Calculated properties

Task: estimate the PBEsol on r²SCAN+rVV10 geometries result for (La, Sc) co-doped Ruddlesden-Popper Sr4Ti3O10 (2 La on Sr sites and 2 Sc on Ti sites per 2 formula units) (lowest-energy arrangement found, stress-free, space group P1, axes of the ideal Ruddlesden-Popper cell with a ≤ b) (remark: not checked against measurements; the Ruddlesden-Popper cell can't hold tilts that may lower it).
Answer: site-averaged aa component of the Sc Born effective charge tensor 4.61 e, average Born dynamical charge of Sc along b 4.61 e, mean Sc Born charge Z* parallel to the c axis 4.25 e, site-averaged aa component of the Ti Born effective charge tensor 6.42 e, average Born dynamical charge of Ti along b 6.39 e and mean Ti Born charge Z* parallel to the c axis 5.60 e